Computed values

the aqueous cleavage of the Si-O bond of Si(OH)3-OH by water (helped by H2PO4⁻) (3 further explicit waters, etchant at 1 mol/L, associative path) was studied in ωB97M-V/C-PCM//B3LYP-D4 (remark: this method missed its lab check; in ωB97M-V/SMD it lies below a neighboring minimum, so is no barrier from that side), where its ΔG‡(TS1) vs. separated reactants (Si–O formation + H transfer, 25 °C) equals 48.9 kJ mol⁻¹.